formula  space group  case  functional  remark  isotropic ⁹¹Zr hyperfine coupling a [MHz]
monoclinic zirconia  P2_1/c, #14  interstitial oxygen paired with a substitutional niobium impurity at the zirconium site, charge -2, spin 1/2, about C1 symmetry, nucleus: Zr with 8 O at 2.08 to 2.52 Å, 3.39 Å from the atom with the most spin  DD-PBE0 on HSE06 geometries  hardly checked against measurements for such a metal; the isotropic part is numerically unsure by about 3 MHz; the isotropic part lacks core polarization  -12.6